Computed values

According to r2SCAN meta-GGA, the 99Ru Mössbauer spectrum of tetragonal Y2Mn3RuGe4 (P-4m2) has a δ(Ru) relative to metallic Ru of -0.43 mm/s, a Ru quadrupole coupling constant of 0.00 mm/s, an electric field gradient Vzz at Ru of 0.057 ×10²¹ V/m² and an EFG asymmetry parameter η at the Ru site of 0.00.
According to r2SCAN meta-GGA, the 99Ru Mössbauer spectrum of tetragonal MgRuTaO6 (P42nm) has a δ(Ru) relative to metallic Ru of 0.05 mm/s, a Ru quadrupole coupling constant of -0.05 mm/s, an electric field gradient Vzz at Ru of -0.70 ×10²¹ V/m² and an EFG asymmetry parameter η at the Ru site of 0.31.
At the r2SCAN meta-GGA level, the 99Ru Mössbauer spectrum of tetragonal RuPd2In3 (P4/mmm) shows a δ(Ru) relative to metallic Ru of -0.79 mm/s, a Ru quadrupole coupling constant of 0.21 mm/s, an electric field gradient Vzz at Ru of 2.73 ×10²¹ V/m² and an EFG asymmetry parameter η at the Ru site of 0.00.
According to r2SCAN meta-GGA, the 99Ru Mössbauer spectrum of tetragonal RuRhIn2 (P4/mmm) has a δ(Ru) relative to metallic Ru of -0.81 mm/s, a Ru quadrupole coupling constant of -0.26 mm/s, an electric field gradient Vzz at Ru of -3.30 ×10²¹ V/m² and an EFG asymmetry parameter η at the Ru site of 0.00.
At the r2SCAN+rVV10 level, the 99Ru Mössbauer spectrum of monoclinic Y3RuI3 (P21/m) shows a δ(Ru) relative to metallic Ru of 0.24 mm/s, a Ru quadrupole coupling constant of -1.01 mm/s, an electric field gradient Vzz at Ru of -13.1 ×10²¹ V/m² and an EFG asymmetry parameter η at the Ru site of 0.42.
According to r2SCAN meta-GGA, the 99Ru Mössbauer spectrum of tetragonal Nb2MoRu (P4/mmm) has a δ(Ru) relative to metallic Ru of 0.06 mm/s, a Ru quadrupole coupling constant of 0.57 mm/s, an electric field gradient Vzz at Ru of 7.37 ×10²¹ V/m² and an EFG asymmetry parameter η at the Ru site of 0.00.
At the r2SCAN+rVV10 level, the 99Ru Mössbauer spectrum of tetragonal CsTlRuO4 (I-4) shows a δ(Ru) relative to metallic Ru of 0.44 mm/s, a Ru quadrupole coupling constant of 0.23 mm/s, an electric field gradient Vzz at Ru of 2.93 ×10²¹ V/m² and an EFG asymmetry parameter η at the Ru site of 0.00.
According to r2SCAN meta-GGA, the 99Ru Mössbauer spectrum of tetragonal BaRu4B4 (P42/n) has a δ(Ru) relative to metallic Ru of -0.16 mm/s, a Ru quadrupole coupling constant of 0.62 mm/s, an electric field gradient Vzz at Ru of 7.94 ×10²¹ V/m² and an EFG asymmetry parameter η at the Ru site of 0.80.
At the r2SCAN meta-GGA level, the 99Ru Mössbauer spectrum of WNi4Ru (Cmmm) shows a δ(Ru) relative to metallic Ru of 0.06 mm/s, a Ru quadrupole coupling constant of -0.17 mm/s, an electric field gradient Vzz at Ru of -2.22 ×10²¹ V/m² and an EFG asymmetry parameter η at the Ru site of 0.05.
At the r2SCAN meta-GGA level, the 99Ru Mössbauer spectrum of tetragonal TiTaMoRu (P4mm) shows a δ(Ru) relative to metallic Ru of -0.02 mm/s, a Ru quadrupole coupling constant of -0.43 mm/s, an electric field gradient Vzz at Ru of -5.60 ×10²¹ V/m² and an EFG asymmetry parameter η at the Ru site of 0.00.
According to r2SCAN meta-GGA, the 99Ru Mössbauer spectrum of tetragonal Gd2RuPt (P4/mmm) has a δ(Ru) relative to metallic Ru of -0.15 mm/s, a Ru quadrupole coupling constant of 0.24 mm/s, an electric field gradient Vzz at Ru of 3.15 ×10²¹ V/m² and an EFG asymmetry parameter η at the Ru site of 0.00.
According to r2SCAN meta-GGA, the 99Ru Mössbauer spectrum of tetragonal CaRuO4 (I41/amd) has a δ(Ru) relative to metallic Ru of 0.47 mm/s, a Ru quadrupole coupling constant of -0.45 mm/s, an electric field gradient Vzz at Ru of -5.77 ×10²¹ V/m² and an EFG asymmetry parameter η at the Ru site of 0.00.
At the r2SCAN meta-GGA level, the 99Ru Mössbauer spectrum of tetragonal Sr3TiRuO7 (I4mm) shows a δ(Ru) relative to metallic Ru of -0.27 mm/s, a Ru quadrupole coupling constant of -0.29 mm/s, an electric field gradient Vzz at Ru of -3.77 ×10²¹ V/m² and an EFG asymmetry parameter η at the Ru site of 0.00.
At the r2SCAN meta-GGA level, the 99Ru Mössbauer spectrum of hexagonal Zr6RuBi2 (P-62m) shows a δ(Ru) relative to metallic Ru of 0.30 mm/s, a Ru quadrupole coupling constant of 1.33 mm/s, an electric field gradient Vzz at Ru of 17.1 ×10²¹ V/m² and an EFG asymmetry parameter η at the Ru site of 0.00.
According to r2SCAN meta-GGA, the 99Ru Mössbauer spectrum of tetragonal FeRuRh2 (I4/mmm) has a δ(Ru) relative to metallic Ru of -0.12 mm/s, a Ru quadrupole coupling constant of 0.12 mm/s, an electric field gradient Vzz at Ru of 1.50 ×10²¹ V/m² and an EFG asymmetry parameter η at the Ru site of 0.13.
At the r2SCAN meta-GGA level, the 99Ru Mössbauer spectrum of tetragonal RuRh9Pt2 (P4/mmm) shows a δ(Ru) relative to metallic Ru of -0.07 mm/s, a Ru quadrupole coupling constant of -0.06 mm/s, an electric field gradient Vzz at Ru of -0.78 ×10²¹ V/m² and an EFG asymmetry parameter η at the Ru site of 0.00.
At the r2SCAN meta-GGA level, the 99Ru Mössbauer spectrum of tetragonal Hf2RuGa2 (P4/mbm) shows a δ(Ru) relative to metallic Ru of -0.35 mm/s, a Ru quadrupole coupling constant of 0.87 mm/s, an electric field gradient Vzz at Ru of 11.2 ×10²¹ V/m² and an EFG asymmetry parameter η at the Ru site of 0.00.
At the r2SCAN meta-GGA level, the 99Ru Mössbauer spectrum of tetragonal ScRuRh2B (P4/mmm) shows a δ(Ru) relative to metallic Ru of -0.29 mm/s, a Ru quadrupole coupling constant of -0.75 mm/s, an electric field gradient Vzz at Ru of -9.67 ×10²¹ V/m² and an EFG asymmetry parameter η at the Ru site of 0.00.
At the r2SCAN meta-GGA level, the 99Ru Mössbauer spectrum of Nb3Ru4Cu (I4/mmm) shows a δ(Ru) relative to metallic Ru of -0.08 mm/s, a Ru quadrupole coupling constant of 0.26 mm/s, an electric field gradient Vzz at Ru of 3.31 ×10²¹ V/m² and an EFG asymmetry parameter η at the Ru site of 0.56.
At the r2SCAN meta-GGA level, the 99Ru Mössbauer spectrum of hexagonal Y10RuIn3 (P63/mmc) shows a δ(Ru) relative to metallic Ru of 0.32 mm/s, a Ru quadrupole coupling constant of 0.98 mm/s, an electric field gradient Vzz at Ru of 12.6 ×10²¹ V/m² and an EFG asymmetry parameter η at the Ru site of 0.00.
At the r2SCAN meta-GGA level, the 99Ru Mössbauer spectrum of cubic ScMgNiRu (F-43m) shows a δ(Ru) relative to metallic Ru of -0.27 mm/s and a Ru quadrupole coupling constant of 0.00 mm/s.
According to r2SCAN meta-GGA, the 99Ru Mössbauer spectrum of monoclinic Sc5Ru (C2/m) has a δ(Ru) relative to metallic Ru of 0.05 mm/s, a Ru quadrupole coupling constant of 0.44 mm/s, an electric field gradient Vzz at Ru of 5.69 ×10²¹ V/m² and an EFG asymmetry parameter η at the Ru site of 0.72.
At the r2SCAN meta-GGA level, the 99Ru Mössbauer spectrum of rhombohedral Ba3Ru2IrO9 (R-3m) shows a δ(Ru) relative to metallic Ru of -0.28 mm/s, a Ru quadrupole coupling constant of 0.10 mm/s, an electric field gradient Vzz at Ru of 1.27 ×10²¹ V/m² and an EFG asymmetry parameter η at the Ru site of 0.00.
At the r2SCAN meta-GGA level, the 99Ru Mössbauer spectrum of Nb4Mn3Ru (Pmmm) shows a δ(Ru) relative to metallic Ru of 0.15 mm/s, a Ru quadrupole coupling constant of 0.18 mm/s, an electric field gradient Vzz at Ru of 2.32 ×10²¹ V/m² and an EFG asymmetry parameter η at the Ru site of 0.56.
According to r2SCAN meta-GGA, the 99Ru Mössbauer spectrum of tetragonal ScRuAl (I4mm) has a δ(Ru) relative to metallic Ru of -0.29 mm/s, a Ru quadrupole coupling constant of -0.29 mm/s, an electric field gradient Vzz at Ru of -3.72 ×10²¹ V/m² and an EFG asymmetry parameter η at the Ru site of 0.00.
At the r2SCAN meta-GGA level, the 99Ru Mössbauer spectrum of tetragonal CaSc2Ru (P4/mmm) shows a δ(Ru) relative to metallic Ru of 0.03 mm/s, a Ru quadrupole coupling constant of 0.41 mm/s, an electric field gradient Vzz at Ru of 5.28 ×10²¹ V/m² and an EFG asymmetry parameter η at the Ru site of 0.00.
At the r2SCAN meta-GGA level, the 99Ru Mössbauer spectrum of tetragonal ScFeRu2C (P4/mmm) shows a δ(Ru) relative to metallic Ru of -0.28 mm/s, a Ru quadrupole coupling constant of -0.44 mm/s, an electric field gradient Vzz at Ru of -5.68 ×10²¹ V/m² and an EFG asymmetry parameter η at the Ru site of 0.34.
According to r2SCAN meta-GGA, the 99Ru Mössbauer spectrum of cubic YScRuRh (F-43m) has a δ(Ru) relative to metallic Ru of -0.22 mm/s and a Ru quadrupole coupling constant of 0.00 mm/s.
At the r2SCAN meta-GGA level, the 99Ru Mössbauer spectrum of YHfRu2 (P4/mmm) shows a δ(Ru) relative to metallic Ru of -0.16 mm/s, a Ru quadrupole coupling constant of 0.15 mm/s, an electric field gradient Vzz at Ru of 1.93 ×10²¹ V/m² and an EFG asymmetry parameter η at the Ru site of 0.91.
According to r2SCAN meta-GGA, the 99Ru Mössbauer spectrum of tetragonal Sr2RuCu3Ge4 (P-4m2) has a δ(Ru) relative to metallic Ru of -0.37 mm/s, a Ru quadrupole coupling constant of -0.33 mm/s, an electric field gradient Vzz at Ru of -4.20 ×10²¹ V/m² and an EFG asymmetry parameter η at the Ru site of 0.00.
According to r2SCAN meta-GGA, the 99Ru Mössbauer spectrum of tetragonal CaCoRuP2 (I-4m2) has a δ(Ru) relative to metallic Ru of -0.27 mm/s, a Ru quadrupole coupling constant of 0.17 mm/s, an electric field gradient Vzz at Ru of 2.15 ×10²¹ V/m² and an EFG asymmetry parameter η at the Ru site of 0.00.
At the r2SCAN meta-GGA level, the 99Ru Mössbauer spectrum of orthorhombic FeRuRh4 (Pmmm) shows a δ(Ru) relative to metallic Ru of -0.04 mm/s, a Ru quadrupole coupling constant of 0.17 mm/s and an electric field gradient Vzz at Ru of 2.25 ×10²¹ V/m².